First-principles data

Within PET-OMat-S (machine-learned potential), CaGeNRh (P4/nmm) is found to have a formation energy from the elements of -0.74 eV per atom.